Q: What does ωB97M-V/SMD//B3LYP-D4 give for the oxidation of the Ge–Ge bond in the germanium cluster model GeH(GeH₃)F–GeH₃ by peracetic acid in aqueous solution (microsolvated by 3 additional H2O, c(etchant) = 1 mol/L, oxidation in multiple steps) (remark: this method missed its lab check; ωB97M-V's barriers for Ge and SiGe are far above those from measured etch rates)?
A: The Gibbs energy barrier at 25 °C (largest rise from the reactants or any minimum reached first) is 123.1 kJ/mol, the log10 of the Eyring rate per bond in s⁻¹ (25 °C, 1 mol/L of etchant) is -8.8 and the log10 of the second-order Eyring rate constant per bond in L mol⁻¹ s⁻¹ (25 °C, dilute limit) is -8.8.

Q: What does harmonic transition-state theory on optB88-vdW//rev-vdW-DF2 give for the conversion of the adsorbed aluminum complex Al(acac)I2 to AlI₂* and acac* on NiAl(110) terminated by a plane of aluminum and nickel atoms (acac: acetylacetonate) (remark: the same calculation in rev-vdW-DF2 missed its lab check on barriers; the path may rise further; only an estimate, as no saddle converged; further bonds break past the saddle)?
A: The log10 of the forward rate constant in s⁻¹ (200 °C) is 6.4, the log10 of the forward rate constant in s⁻¹ (300 °C) is 7.6, the log10 of the forward rate constant in s⁻¹ (400 °C) is 8.4, the log10 of the backward rate constant in s⁻¹ (300 °C, per site at unit coverages) is 5.9 and the log10 of the reaction probability per collision from the gas (300 °C) is -3.7.

Q: What does optB88-vdW//r2SCAN+rVV10 give for a full inhibitor layer of butylphosphonic acid (bound by BuPO3H2 → PC4H10O3* + ½ H2) on bare Pt(111) (1.67 nm² cell, 4.8 molecules per nm²) (remark: r2SCAN+rVV10 missed its lab check on layers' densities and losses; the full layer is bonded otherwise than a lone molecule)?
A: The mean reaction energy per molecule is -1.20 eV and the reaction energy of putting back the most weakly held molecule is -1.73 eV.

Task: estimate the r2SCAN+rVV10 result for the reaction Si-O + H2O → Si-OH + H-O of one molecule with one Si-O bond in borophosphosilicate glass with three B and two P to 14 Si (modelled as Si28B6P4O75) (mean over 3 typical bonds) (remark: barely checked against measurements; the glass is a bond-switching model; probably about 0.2 eV too low, to judge by coupled cluster on molecules; at some sites a higher saddle may lie on the way).
Answer: transition-state energy (relative to the free gas and the empty glass) 1.24 eV

Q: What does r2SCAN-D4//ωB97X-D3(BJ) give for Cl atom elimination from FeCl₃ upon gas-phase electron capture to leave the FeCl₂⁻ anion (remark: not checked against measurements)?
A: The thermochemical threshold energy at 0 K is 0.86 eV.

Task: estimate the r2SCAN+rVV10 on rescaled r2SCAN geometries result for O trapped at a vacancy of Al in AuAl2 [Fm-3m] (O next to 3 Al, one Au atom moved from its own site to a site of Al, including the vacancy's formation, O taken from O2 gas, removed Al referred to the pure element) (remark: not checked against measurements).
Answer: solution energy (without zero-point energy) -0.94 eV and solution energy (with zero-point energy from r2SCAN) -0.92 eV

Task: estimate the r2SCAN+rVV10 result for one Cl2 molecule in a-SiO₂ with a low mass density (at one supercell's bottleneck, ringed by 10 Si and 10 O atoms and centred 2.81 Å from the nearest atom of the empty host, with a closest Cl–O contact of 2.98 Å) (remark: the glass is a bond-switching model).
Answer: length of the hop over the barrier 4.1 Å, largest net move of an atom of the glass in the hop over the barrier 0.1 Å, barrier of that single hop from its shallower side (at coarser settings) 0.10 eV and barrier of that single hop from its deeper side (at coarser settings) 0.26 eV

Task: estimate the detailed balance with unit sticking on r2SCAN+rVV10//rev-vdW-DF2 result for RuO2 adsorbed on Ru(0001) (remark: the same calculation in rev-vdW-DF2 missed its lab check on binding energies).
Answer: log10 of the desorption rate constant in s⁻¹ (200 °C) -39.9, log10 of the desorption rate constant in s⁻¹ (300 °C) -29.9 and log10 of the desorption rate constant in s⁻¹ (400 °C) -22.8

Q: What does HSE06 on r2SCAN geometries give for an In atom (neighbours O at 2.14, 2.16, 2.25 and 2.27 Å; nearest metal Ga at 3.06 Å; 2.02 Å from the defect) with the most spin in its sphere at an O vacancy holding one H (charge 0; as H on metal; the missing O was bonded to 2 In and 1 Ga; nearest metals In at 2.0 Å, Zn at 2.2 Å, Zn at 2.6 Å, Zn at 2.7 Å and Ga at 2.9 Å) in amorphous InGaZnO4 (cooled at 270 K/ps) (remark: not checked against measurements; a learned potential made the glass; it may ionize in a larger cell; this method's Ga and In couplings were 30 to 70% too small in two measured radicals; the isotropic part lacks core polarization)?
A: The isotropic ¹¹⁵In hyperfine coupling is 6331 MHz, the principal ¹¹⁵In hyperfine value (smallest in size) is 6258 MHz, the principal ¹¹⁵In hyperfine value (middle in size) is 6261 MHz and the principal ¹¹⁵In hyperfine value (largest in size) is 6473 MHz.

Q: What does r2SCAN+rVV10 give for Hf₀.₅Zr₀.₅O₂ in the tetragonal P42/nmc phase with 9.38% titanium substitution on the cation sublattice (0 GPa, Zr₁₅Hf₁₄Ti₃O₆₄ quasirandom supercell, single configuration) (remark: not checked against measurements; the tetragonal cell is distorted, and is tetragonal only on average)?
A: The Hill bulk modulus is 88 GPa and the Hill shear modulus is 34 GPa.

Task: estimate the r2SCAN meta-GGA result for tetragonal Pd₂YO₄ [I4₁/a] (r2SCAN-optimized geometry).
Answer: ballistic conductance per area (across the (001) plane) 0.0328 ×10¹⁵ S/m², ballistic conductance per area (across the (100) plane) 0.301 ×10¹⁵ S/m², ballistic conductance per area (across the (110) plane) 0.388 ×10¹⁵ S/m², ballistic conductance per area (across the (101) plane) 0.263 ×10¹⁵ S/m² and ballistic conductance per area (across the (111) plane) 0.359 ×10¹⁵ S/m²

Q: What does RPBE//rev-vdW-DF2 give for cleavage of C₂H₅* into CH₃* and CH₂* on γ-TiAl(110) terminated by Al?
A: The activation barrier from the adsorbed reactant is 1.49 eV.